compound	space group	case	method	remark	result	experiment
tungsten molybdenum silicide (WMoSi<sub>4</sub>)	Cmmm, No. 65	(100) slab, 9.1 Å thin film	PBEsol	-	work function 4.36 eV	-
half-Heusler TiNiGe	F-43m	-	GW (G0W0@PBE)	-	calculated band gap 0.94 eV	-
A15 Nb<sub>3</sub>Sn	-	neutral niobium on the tin site (Nb<sub>Sn</sub>), 32-atom supercell	PBE	doubtful: the average over energy may be far from the value at the Fermi level itself, and can even change the other way	density of states within about 0.4 eV of the Fermi level 0.979 states/eV per atom	-
gallium arsenide (GaAs)	-	silicon-for-gallium substitution (Si<sub>Ga</sub>), substitution level 1/16	WC	-	calculated widest gap near the Fermi level 0.266 eV; calculated gap between filled and empty levels 0.000 eV	undoped GaAs (F-43m): band gap 1.43 eV (bulk)
Zr<sub>5</sub>CN<sub>4</sub>	R-3m, No. 166	-	LDA	-	density of states within about 0.4 eV of the Fermi level 0.299 states/eV per atom	-
zinc iodide (ZnI<sub>2</sub>)	-	bromine-for-iodine substitution (Br<sub>I</sub>) in a sheet, substitution level 1/24	PBEsol	-	substitution energy -0.36 eV	-
RuCoSi4	C2/m	-	PBEsol	-	elastic Debye temperature 483.8 K	-
Ga2AlAs3	P3m1	(11-20) surface, 4.1 Å film	HSE06@PBE	-	ionization potential 5.76 eV	-
SnSiS<sub>2</sub>Se<sub>2</sub>	C2, No. 5	aluminum-for-silicon substitution (Al<sub>Si</sub>), +3% (001) epitaxial strain ({110} in tetragonal indexing), dopant fraction 1/5	PBEsol	-	substitution energy 0.36 eV	-
lanthanum iron platinum silicide (LaFePtSi<sub>2</sub>)	I-4m2, No. 119	-	MACE-MPA-0 (machine-learned potential)	-	elastic constant C44 76.34 GPa; Poisson's ratio (Hill average) 0.247; longitudinal speed of sound in a polycrystal 4.887 km/s; transverse speed of sound in a polycrystal 2.834 km/s; elastic Debye temperature 361.5 K	-
sodium copper indium phosphide (Na<sub>2</sub>CuInP<sub>2</sub>)	P-4m2, No. 115	-	PET-OMat-S (machine-learned potential)	-	volume 20.2 Å³ per atom	-
In<sub>2</sub>GaP<sub>2</sub>Bi	P3m1, No. 156	tin-for-bismuth substitution (Sn<sub>Bi</sub>), substitution level 1/4	PBEsol	doubtful	substitution energy -0.12 eV	-
ZnPS3	C2/m	sheet, 1 layer	HSE06@PBE	-	electron affinity 3.34 eV	-
Li2TaNbO6	R3	-	HSE06@PBE	-	calculated band gap 6.06 eV	-
In<sub>2</sub>CS	R3m, No. 160	-	PBE+D3(BJ)	-	calculated widest gap near the Fermi level 0.367 eV; calculated gap between filled and empty levels 0.000 eV	-
titanium molybdenum silicide (TiMoSi<sub>2</sub>)	Pmn2<sub>1</sub>, No. 31	-	PET-MAD-S 1.6 (machine-learned potential)	doubtful: it relaxed to a cell whose proportions differ from the given one's by over 8%	formation energy -0.54 eV per atom	-
Zn2STe	P3m1	(11-20) surface, 6.1 Å film	PBEsol	-	surface energy 0.28 J/m²	-
lanthanum hafnium oxide (La<sub>4</sub>Hf<sub>3</sub>O<sub>12</sub>)	R-3, No. 148	-	MACE-MPA-0 (machine-learned potential)	-	volume 13.8 Å³ per atom	-
RuCo	P2/m	-	PBE	-	density of states within about 0.2 eV of the Fermi level 1.478 states/eV per atom; spin polarisation near the Fermi level -7.61 %; largest spin moment on one atom 1.127 μB	-
cadmium zinc telluride (Cd<sub>2</sub>ZnTe<sub>3</sub>)	Imm2, No. 44	(010) slab, 20.2 Å thin film	optB88-vdW	doubtful: it includes the strain energy of another functional's geometry	surface energy 0.34 J/m²	-
CaC<sub>2</sub>-II(010) surface	-	4.1 Å thin film	r2SCAN	-	electron affinity 2.33 eV	-
MoSeTe	Pmma, No. 51	indium-for-molybdenum substitution (In<sub>Mo</sub>) (next to 2 Se and 4 Te), substitution level 1/8	optB88-vdW	-	calculated gap between filled and empty levels 0.000 eV	-
BiSbSeTe<sub>2</sub>	-	two-dimensional (2D) nanosheet	PBE	-	lattice constant a 4.283 Å; lattice constant b 7.436 Å; height between the outermost atoms 7.203 Å	-
SnSi<sub>2</sub>Ge<sub>3</sub>(100) surface	I-4m2, No. 119	8.1 Å slab, dangling bonds saturated with H	PBEsol	-	ionization potential 4.35 eV	-
hafnium titanium oxide (HfTiO<sub>4</sub>)	C2/m, No. 12	(100) slab, 5.0 Å thin film	PW91	doubtful: it includes the strain energy of another functional's geometry	surface energy 1.10 J/m²	-
silver oxide (Ag<sub>2</sub>O)	-	slab cut parallel to the (111) plane, roughly 8 Å in thickness, outermost O sites occupied by Se	HSE06@PBE	-	ionization potential 6.09 eV	-
barium platinum silicide (BaPtSi<sub>3</sub>)	I4mm, No. 107	(100) slab, 6.6 Å thin film	AM05	doubtful: it includes the strain energy of another functional's geometry	surface energy 1.03 J/m²	-
In<sub>3</sub>GaTeSe<sub>3</sub>	P3m1, No. 156	bismuth-for-tellurium substitution (Bi<sub>Te</sub>), substitution level 1/4	PBE+D3(BJ)	-	lattice constant a 4.006 Å; lattice constant c 16.95 Å; mean distance from the doped site to its 3 nearest neighbours 2.927 Å; change in volume per atom -0.589 %	-
SnGe<sub>2</sub>N<sub>4</sub>	P2<sub>1</sub>/m, No. 11	-	PBE0@PBE	-	calculated smallest direct gap 2.901 eV	-
La8 O8 S1 Se2 Te1	C2/m	-	LAK	doubtful: it includes the strain energy of another functional's geometry	energy of mixing from La4O4SSe and La4O4TeSe in the P2/m structure 11.23 meV/atom	-
MnP-type PdGe(010) surface	Pnma, No. 62	3.6 Å thin film	CHGNet 0.3.0 (machine-learned potential)	-	surface energy 0.87 J/m²	-
Pb<sub>2</sub>SSe(110) surface	P4/mmm, No. 123	12.0 Å thin film	TPSS	-	electron affinity 3.30 eV	-